Al3PAs2 [P3m1, no. 156], +2.4% equibiaxial strain in (0001), other strain components zero | r2SCAN | strain energy per atom 15.03 meV/atom | mean in-plane stress σ_∥ (positive = tensile) 4.364 GPa
Ga6P2As3Sb [Cm], +6.75% shear strain between [100] and [010] | r2SCAN | strain energy per atom 13.11 meV/atom | shearing stress 2.703 GPa
Sr2GaTaO6 [I4/m], +0.5% biaxial strain in the (001) plane | PBE | strain energy per atom 0.397 meV/atom | mean in-plane stress σ_∥ (positive = tensile) 1.184 GPa
BaSrPt10 [P6/mmm, no. 191], (0001)-plane biaxial strain: +2% | PET-MAD-S 1.6 (machine-learned potential) | strain energy per atom 10.05 meV/atom | mean in-plane stress σ_∥ (positive = tensile) 4.083 GPa
BiAlSb2Te6 [R3m, no. 160], (0001)-plane biaxial strain: +1.6% | optB88-vdW | strain energy per atom 3.592 meV/atom | mean in-plane stress σ_∥ (positive = tensile) 0.982 GPa
Ga4PBi2Sb [I-42m, no. 121], +3% [001] uniaxial strain | PBE | strain energy per atom 4.146 meV/atom | uniaxial stress (tension positive) 1.549 GPa
TaNb3N4 [Pmm2], -3% uniaxial strain along [010] | PBE | strain energy per atom 21.37 meV/atom | uniaxial stress (tension positive) -21.08 GPa
CsPbBr2I [P4/mmm, no. 123], +1.6% [110] uniaxial strain | PET-MAD-S 1.6 (machine-learned potential) | strain energy per atom 0.646 meV/atom | uniaxial stress (tension positive) 0.295 GPa
HfWO5 [Pm, no. 6], -1.2% [001] uniaxial strain | r2SCAN | strain energy per atom 0.561 meV/atom | uniaxial stress (tension positive) -1.157 GPa
BiSb3Te6 [R3m, no. 160], (0001)-plane biaxial strain: -0.75% | PBE+D3(BJ) | strain energy per atom 0.759 meV/atom | mean in-plane stress σ_∥ (positive = tensile) -0.513 GPa
Ga8Se5S3 [P3m1], -4.5% biaxial strain in the (0001) plane, other dimensions held | MACE-MPA-0+D3(BJ) (machine-learned potential) | strain energy per atom 47.10 meV/atom | mean in-plane stress σ_∥ (positive = tensile) -7.792 GPa
TiWO5 [Pmm2, no. 25], -0.8% [010] uniaxial strain | PBE | strain energy per atom 0.647 meV/atom | uniaxial stress (tension positive) -1.663 GPa